First-principles data

| Compound | System | Functional | Distance from the Br atom to its nearest neighbour, C (charge +3) [Å] | Displacement of the Br atom from the lattice site (charge +3) [Å] | Distance from the Br atom to its nearest neighbour, C (charge +2) [Å] | Displacement of the Br atom from the lattice site (charge +2) [Å] | Distance from the Br atom to its nearest neighbour, C (charge +1) [Å] | Displacement of the Br atom from the lattice site (charge +1) [Å] |
|---|---|---|---|---|---|---|---|---|
| cubic diamond (carbon) | substitutional Br (Br_C) | DFT-HSE06 | 1.83 | 0.01 | 1.82 | 0.12 | 1.83 | 0.28 |